Simulation summary

amorphous ternary oxide containing gallium and zinc in a mole ratio of 2 to 1, O vacancy (charge +1; the missing O was bonded to 2 Ga and 1 Zn; nearest metals Ga at 1.6 Å, Zn at 1.8 Å, Ga at 3.1 Å, Zn at 3.3 Å and Ga at 3.5 Å) by HSE06 (remark: not checked against measurements; a learned potential made the glass) => energy relative to the average of the two neighboring charge states (positive if this form is never stable) 0.48 eV
bare Pt(111) facet, reaction AlMe2* → AlMe* + Me* (further dissociation; following AlMe3 → AlMe2* + Me*; the grafted Al is bonded to three Pt of the surface), surface supercell of 1.07 nm² by r2SCAN+rVV10 (remark: a ligand had already left the adsorbed group, unlike in the equation; its electronic state is in doubt; the initial surface has a lower form; the starting fragment isn't quite the equation's; the starting surface has a lower form) => ΔE_ZPE of the reaction 0.04 eV
amorphous multicomponent oxide with In, Ga and Zn cations in a mole ratio of 1:3:6, O atom (bonded to 2 In and 2 Zn; 3.72 Å from the defect) at an O vacancy (charge 0; the missing O was bonded to 3 In and 1 Zn; nearest metals In at 2.0 Å, Zn at 2.4 Å, In at 2.5 Å, In at 2.5 Å and In at 3.0 Å) by LAK on r2SCAN geometries (remark: such values missed their lab check; a learned potential made the glass; it may ionize in a larger cell) => ¹⁷O NMR quadrupolar coupling parameter C_Q -2.03 MHz
elementary step (CH3)2NNH2* → CH3N(CH2)NH2* + H* on CH2CHCH2-covered Rh(111) with 3.0 preadsorbed CH2CHCH2 per nm², A = 1.01 nm² by r2SCAN+rVV10//rev-vdW-DF2 (remark: the same calculation in rev-vdW-DF2 missed its lab check on clean surfaces' barriers; the barrier may be too high, as the path starts above the reactants' lowest state; the layer rearranges into a higher form than its reference, and a lower one may exist; any barrier to entering the layer is left out; the slab's lower magnetic state isn't used) => apparent activation barrier, referenced to the gas-phase reactant -0.21 eV
aqueous cleavage of the Ti-N bond of Ti(OOH)(OH)2-NHTi(OH)3 (a cluster model of titanium nitride in peroxide) by H3PO4, 1 M etchant, 3 more waters treated explicitly, bond from the metal to the incoming group forms first by r2SCAN-D4/SMD//B3LYP-D4 (remark: this method missed its lab check; the metal has fewer neighbors than in many solids, so may react far more easily than its film; the metal may hold too few waters; ωB97M-V's barriers on metals are below measured ones; forms with a further bridge, which can be much lower, were left out) => overall free-energy barrier ΔG‡ (25 °C, largest climb from the reactants or any earlier minimum) 47.4 kJ/mol, common logarithm of the transition-state theory (TST) rate per bond per second in 1 molar etchant at 25 °C 4.5
interstitial H in loosely packed, low-density amorphous InGaZnO4 (4.75 g/cm³), 168-atom model no. 4 by HSE06 (relaxed in HSE06) (remark: a learned potential made the glass; the activation energy is too high, to judge by measurements) => migration energy for long-range transport measured from the global-minimum site, charge state +1 1.22 eV
amorphous SiO2 with 4.1 OH/nm², band of the twist of CH2 bonded to C and N (mixed with the bend of OH bonded to Si; the higher in wavenumber of 2 such; one mode per cell) at the reacting site after the step O-H* + SiMe3(NC4H8) → O-SiMe2(NC4H8)* + CH4, simulation cell of 1.5 nm² by rev-vdW-DF2 (remark: not checked against measurements; one small patch, and a learned potential made the glass; the product may have lower forms) => IR intensity per cell from the dynamic dipole normal to the surface 0.2 km/mol
step in which adsorbed MoO2Br2 and adsorbed SiI3 react to give adsorbed MoO2Br and adsorbed SiBrI3 on Si-terminated Mo5Si3(110) by rev-vdW-DF2 (remark: this method missed its lab check; close to its periodic image, so may depend on the cell's size; the barrier may be far too high, as the top wasn't joined to the reactant; no saddle, as the path falls straight to the products) => proposed-path barrier height with the reactants adsorbed far apart as the zero of energy 0.61 eV
product complex for the gas-phase ligand-exchange reaction Hf(CH3)2F2 + Al(CH3)3 → Hf(CH3)3F + Al(CH3)2F, spin multiplicity 1 by ωB97X-D3(BJ) => r_Hf–F (bond cleaved in the reaction) 2.15 Å, bond order (Mayer) of the Hf–F bond broken on going from reactants to products 0.44, r_Al–C (bond cleaved in the reaction) 2.02 Å, bond order (Mayer) of the Al–C bond broken on going from reactants to products 0.85, separation of the hafnium and carbon atoms between which the reaction forms a bond 2.70 Å, Mayer bond order of the new Hf–C bond made by the reaction 0.25
amorphous Ga-Zn oxide (Ga:Zn = 1:1), O atom (of a hydroxyl; neighbours Zn at 1.91 Å (which has 4 O), Zn at 1.99 Å (3 O); H at 0.969 Å; 0.97 Å from the defect) at interstitial H (charge -1; as a hydroxyl; nearest metals Zn at 2.5 Å, Zn at 2.6 Å, Zn at 3.0 Å, Ga at 3.0 Å and Zn at 3.2 Å) by LAK ΔSCF on r2SCAN geometries (remark: a learned potential made the glass; metals trap two of the electrons; without the cell's charged background, about 0.2 eV higher per unit of positive charge) => E_B(O 1s) − ⟨E_B(O 1s, defect-free film)⟩ 1.13 eV
tantalum aluminum carbide (Ta2AlC) [P63/mmc], B at a vacancy trap on the Ta sublattice, B next to 2 Al and 4 Ta, one Al atom moved from its own site to a site of Ta, including the vacancy's formation, B taken from α-rhombohedral B, removed Ta referred to the pure element by PBEsol on rescaled r2SCAN geometries (remark: not checked against measurements; a site further from the vacancy may bind it more) => solution energy E_sol excluding zero-point energy 4.25 eV
amorphous multicomponent oxide with In, Ga and Zn cations in a mole ratio of 2:3:1, In atom (with a share of the trapped electrons; neighbours O at 2.11, 2.17 and 2.20 Å; nearest metal In at 2.98 Å; 2.42 Å from the defect) at interstitial H (charge -1; as a hydroxyl; nearest metals Zn at 2.2 Å, In at 2.4 Å, In at 2.6 Å, In at 2.8 Å and Ga at 3.3 Å) by r2SCAN ΔSCF (remark: not checked against measurements; a learned potential made the glass; metals trap two of the electrons, and in HSE06 such forms are almost never as stable as charge +1; without the cell's charged background, about 0.2 eV higher per unit of positive charge) => E_B(In 3d) − ⟨E_B(In 3d, defect-free film)⟩ -0.26 eV